Simulation summary

According to r2SCAN+rVV10, a Na2S(111)/BaS3(101) stack has a work of separation of 0.387 J/m², a shortest distance across of 2.83 Å and an interface dipole of -0.522 eV.

At the r2SCAN+rVV10 level, Pm-3m BaNbO3(110) on F-43m InP(110) (remark: this method failed a lab check: work of separation) shows a work of separation of 1.31 J/m².

At the r2SCAN+rVV10 with HSE06 band edges level, Ta2N(10-10) on top of cubic C(110) (remark: this method failed a lab check: a barrier's change between two metals on one substrate) shows an electron barrier of 3.97 eV and a hole barrier of 1.34 eV.

According to r2SCAN+rVV10, an In(001)/Bi4Ge3O12(100) stack (remark: this method failed a lab check: work of separation) has a work of separation of 1.02 J/m².

At the r2SCAN+rVV10 with HSE06 band edges level, P4/nmm LaOCl(001) on Pm-3m BaSnO3(100) shows a valence offset (film less substrate) of -1.93 eV and a conduction offset (film less substrate) of 1.09 eV.

At the r2SCAN+rVV10 level, Pnnm Pd2B(110) on P-3m1 CaZn2As2(0001) shows a shortest distance across of 2.51 Å and an interface dipole of -0.162 eV.

According to r2SCAN+rVV10 with HSE06 band edges, monoclinic MoO2(010) on top of Te4O9(0001) (remark: this method failed a lab check: a barrier's change between two metals on one substrate) has an electron barrier of 1.45 eV and a hole barrier of 2.17 eV.

At the r2SCAN+rVV10 level, an YbIn(110)/TiO2(101) [I41/amd] stack shows a shortest distance across of 2.16 Å and an interface dipole of -1.39 eV.

At the r2SCAN+rVV10 level, the Co(0001)–Y2O3(110) interface shows a spacing of 2.03 Å.

At the r2SCAN+rVV10 level, a Fe2B(001)/body-centered cubic W(100) stack shows a work of separation of 5.86 J/m², a shortest distance across of 2.07 Å and a contact potential of 1.04 eV.

According to r2SCAN+rVV10, a HoRh(110)/Y2Si2O7(110) stack (remark: this method failed a lab check: work of separation) has a work of separation of 1.53 J/m².

At the r2SCAN+rVV10 level, the Pd(001)–NaCl(001) interface (remark: this method failed a lab check: a work of adhesion's change between two substrates) shows a work of separation of 0.630 J/m², a work of adhesion (at most twice the metal's surface energy) of 0.633 J/m² and a contact angle of 134 degrees.